Computed values

C13H19ClO4 (P2_1, #4) by r2SCAN+rVV10 → per-atom electron population of the occupied Cl(3p) states 5.2, normalized first moment of the occupied Cl 3p projected density of states about the VBM -2.17 eV
CaSc2VO6 (P1, #1) by r2SCAN+U → elastic stiffness constant C24 -12.4 GPa, elastic stiffness constant C25 13.1 GPa, elastic stiffness constant C26 -5.2 GPa, elastic stiffness constant C34 -4.1 GPa, elastic stiffness constant C35 -1.6 GPa, elastic stiffness constant C36 -1.6 GPa